DFT results

1. tetragonal Na2Sr(OH)2S·6H2O in No. 99, gap: HSE06, wavelength: 589, thickness: 500: r²SCAN+rVV10 with independent particles and HSE06's gap, at long wavelengths static refractive index in the independent-particle approximation 1.64, Δn(ω→0) in the IPA 0.005
2. tetragonal LaCuOS in No. 129, gap: HSE06, wavelength: 589, thickness: 500: r²SCAN with independent particles and HSE06's gap, at long wavelengths static refractive index in the independent-particle approximation 2.47, Δn(ω→0) in the IPA 0.105
3. orthorhombic BaLuCuSe3 in No. 63, gap: HSE06, wavelength: 589, thickness: 500: r²SCAN with independent particles and HSE06's gap, at long wavelengths static refractive index in the independent-particle approximation 2.55, Δn(ω→0) in the IPA 0.071
4. perovskite LaRhO3, gap: HSE06, wavelength: 589, thickness: 500: r²SCAN with independent particles and HSE06's gap, at long wavelengths static refractive index in the independent-particle approximation 2.73, Δn(ω→0) in the IPA 0.066
5. rhombohedral Zn2P2Se6 in No. 148, gap: HSE06, wavelength: 589, thickness: 500: r²SCAN+rVV10 with independent particles and HSE06's gap, at long wavelengths static refractive index in the independent-particle approximation 2.80, Δn(ω→0) in the IPA 0.477
6. orthorhombic TiP2S6 in No. 43, gap: G0W0, wavelength: 589, thickness: 500: r²SCAN with independent particles and G0W0's gap, at long wavelengths static refractive index in the independent-particle approximation 2.36, Δn(ω→0) in the IPA 0.274
7. trigonal TlLu2AsSe2 in No. 164, gap: HSE06, wavelength: 589, thickness: 500: r²SCAN with independent particles and HSE06's gap, at long wavelengths static refractive index in the independent-particle approximation 3.01, Δn(ω→0) in the IPA 0.037
8. trigonal Li2ThN2 in No. 164, gap: HSE06, wavelength: 589, thickness: 500: r²SCAN with independent particles and HSE06's gap, at long wavelengths static refractive index in the independent-particle approximation 2.41, Δn(ω→0) in the IPA 0.238
9. KAs4O6(N3) in P6/mmm, gap: HSE06, wavelength: 589, thickness: 500: r²SCAN+rVV10 with independent particles and HSE06's gap, at long wavelengths static refractive index in the independent-particle approximation 1.90, Δn(ω→0) in the IPA 0.126
10. CaLu2O4 in Fd-3m, gap: HSE06, wavelength: 589, thickness: 500: r²SCAN with independent particles and HSE06's gap, at long wavelengths static refractive index in the independent-particle approximation 1.86, Δn(ω→0) in the IPA 0.000
11. orthorhombic KVMoO6 in No. 62, gap: own, wavelength: 589, thickness: 500: r²SCAN with independent particles and r²SCAN's gap, at long wavelengths static refractive index in the independent-particle approximation 2.16, Δn(ω→0) in the IPA 0.144
12. tetragonal CaHfPt2Sb2 in No. 115, gap: HSE06, wavelength: 589, thickness: 500: r²SCAN with independent particles and HSE06's gap, at long wavelengths static refractive index in the independent-particle approximation 3.93, Δn(ω→0) in the IPA 0.053